Simulation summary

[GGA-PBEsol] ordered Al0.75Ga0.25P [Cm], +1.2% uniaxial strain parallel to [010]: lowest ω_opt(Γ) (< 0 if imaginary) = 88.97 cm^-1, direction-averaged optical dielectric constant = 8.964, directionally averaged long-wavelength refractive index = 2.994
[AM05] RbZn2BO3H2 [R32]: lowest ω_opt(Γ) (< 0 if imaginary) = 22.74 cm^-1
[r²SCAN] LaY4N5 [R-3m]: lowest ω_opt(Γ) (< 0 if imaginary) = 52.11 cm^-1
[GGA-PBE] ordered Cs0.5Rb1.5FBr [I4/mmm]: lowest ω_opt(Γ) (< 0 if imaginary) = -81.30 cm^-1, direction-averaged optical dielectric constant = 2.263, directionally averaged long-wavelength refractive index = 1.504, birefringence (n_e − n_o) = -0.007